Computed values

Calculations on Ca2Pd2InSn3 [No. 8] with r²SCAN yield a ⟨d⟩ from the In site to its 7 NNs of 3.032 angstrom.